DFT results

Compound & Symmetry & Theory & Remark & top zone-centre optical mode [cm^-1] \\
\hline
CrAs₂ & Pa-3 & PET-OMat-S (machine-learned potential) & without LO-TO splitting & 223 \\